Crystal & Space group & Functional & Remark & Result \\
\hline
CsCl-type ammonium chloride & #215 & GGA-PBE & - & V/N 9.8 Å3/atom \\
triclinic Tl3Fe5O9 & #2 & r²SCAN & - & maximum local magnetic moment 3.86 μB; saturation magnetization 0.00 T; E(lowest non-FM order) − E(FM) -294 meV per magnetic atom \\
tetragonal RuSbO4 & #109 & a study of an altermagnet's splitting in HSE06 (with r²SCAN's k-mesh correction) & from a coarse k-mesh & mean altermagnetic spin-splitting energy calculated with the HSE06 hybrid functional 0.095 eV \\
tetragonal TlAlF6 & #91 & PBE0 & - & theoretical bandgap 5.84 eV \\
orthorhombic ScHfOs2Ir6 & #38 & r²SCAN & - & bulk modulus B 289 GPa \\
rhombohedral Cu2Mg2Se2S & #160 & HSEsol & - & V/N 17.3 Å3/atom \\
cubic CeAu4Bi & #216 & r²SCAN & the magnetic order is undecided & net spin moment 0.00 μ_B/atom \\
monoclinic CsNiO2 & #15 & r²SCAN+U & - & V/N 22.1 Å3/atom \\
rhombohedral KBiFe2O5 & #146 & r²SCAN+U & - & mass density 5.35 g/cm^3; decomposition energy ΔE_d (compound minus competing phases) 70 meV/atom \\
Cs4NaInTe4 & I222 & GGA-PBE & - & mass density 4.01 g/cm^3; decomposition energy ΔE_d (compound minus competing phases) -13 meV/atom; atomisation energy per atom 2.57 eV/atom \\
tetragonal RaOs2O6 & #83 & r²SCAN & - & formation energy from the elements -1.58 eV/atom \\
Zr2SnC MAX phase & P63/mmc & r²SCAN & - & net spin moment 0.00 μ_B/atom \\